At the r²SCAN+U level, triclinic Ca1 Mn1 O8 P2 Sr1 (P-1) shows a bulk elastic modulus of 80 GPa.
At the r²SCAN+rVV10 level, cubic bismuth selenide (Bi5Se8) (F-43m) shows a bulk elastic modulus of 31 GPa.
At the r²SCAN+rVV10 level, triclinic CaFe(NO)(CN)5·4H2O (P-1) shows a bulk elastic modulus of 20 GPa.
At the r2SCAN level, Hf3PN6 (Cmc21) shows a bulk elastic modulus of 222 GPa.